Computed values

- Al7P4As2Sb (Cm): SevenNet-l3i5 (machine-learned potential) G_VRH 33.83 GPa, polycrystalline Young's modulus (Hill) 87.37 GPa, Hill-averaged Poisson ratio 0.291, Vickers hardness H_V from an empirical formula 5.108 GPa, aggregate compressional wave velocity V_P 6.135 km/s, aggregate shear-wave velocity V_S 3.330 km/s
- Ta2WC3 (P-3m1): PET-OMat-S (machine-learned potential) G_VRH 169.1 GPa, polycrystalline Young's modulus (Hill) 435.1 GPa, elastic stiffness coefficient c11 554.0 GPa, elastic stiffness coefficient c12 210.9 GPa, elastic stiffness coefficient c13 259.2 GPa, elastic stiffness coefficient c33 490.1 GPa